Computed values

Compound & Space group & Case & Method & Result \\
\hline
wurtzite zinc(II) sulfide & - & +2.25% shear strain between [1-100] and [0001] & HSE06 hybrid DFT & mean NN distance 2.346 Å; shortest S nearest-neighbour distance 2.345 Å; longest S–neighbour distance in the first coordination sphere 2.354 Å \\
Cu$_8$Co & I4/mmm & on the lattice of Cu8Al & DFT (PBEsol) & min. optical phonon freq. at Γ (imag. as negative) 143.5 1/cm \\